First-principles data

crystal, case, theory, highest H Hirshfeld spin population, unpaired spin population on fluorine from Hirshfeld analysis
gaseous InH2F⁺, "doublet, rearranged, cation of: fluorodihydridoindium", ωB97X-D3(BJ), 0.34, 0.01